Computed values

tetragonal ZrSiSe (001) deposited on cubic CdS (100) by r2SCAN+rVV10 -> d_min (film–substrate) 2.99 Å, interfacial dipole energy -0.43 eV
hexagonal C (0001) deposited on trigonal HfS₂ (0001) by r2SCAN+rVV10 -> d_min (film–substrate) 3.38 Å, interfacial dipole energy -1.08 eV
body-centered tetragonal In (101) deposited on β-NaN₃ (011̄2) by r2SCAN+rVV10 -> d_min (film–substrate) 2.86 Å, interfacial dipole energy 0.68 eV
hexagonal Ni₃N (0001) deposited on orthorhombic Sb₂Se₃ (100) by r2SCAN+rVV10 -> d_min (film–substrate) 2.21 Å, interfacial dipole energy 0.10 eV
cubic ScAs (100) deposited on monoclinic Bi₂In₄S₉ (001) by r2SCAN+rVV10 -> d_min (film–substrate) 2.60 Å, interfacial dipole energy -0.32 eV
bcc Nb (110) deposited on rhombohedral LiTaO₃ (112̄0) by r2SCAN+rVV10 -> d_min (film–substrate) 2.08 Å, interfacial dipole energy 0.57 eV
rhombohedral LaCuO₃ (011̄2) deposited on SiO₂ (001) (I4̄2d) by r2SCAN+rVV10 -> d_min (film–substrate) 1.60 Å, interfacial dipole energy -4.36 eV
Cmcm ZrSi2(001) on Fd-3m C(110) by r2SCAN+rVV10 -> d_min (film–substrate) 1.91 Å
cubic TmAu (110) deposited on post-perovskite CaPtO₃ (110) by r2SCAN+rVV10 -> d_min (film–substrate) 2.14 Å, interfacial dipole energy -2.39 eV
hexagonal AlN (112̄0) deposited on trigonal SiO₂ (101̄0) by r2SCAN+rVV10 -> d_min (film–substrate) 1.74 Å
tetragonal MoSi₂ (001) deposited on cubic Rb₂PbCl₆ (100) by r2SCAN+rVV10 -> d_min (film–substrate) 2.14 Å, interfacial dipole energy -0.48 eV
rock-salt ThP (100) deposited on cubic ZnGa₂O₄ (100) by r2SCAN+rVV10 -> d_min (film–substrate) 2.04 Å, interfacial dipole energy -2.44 eV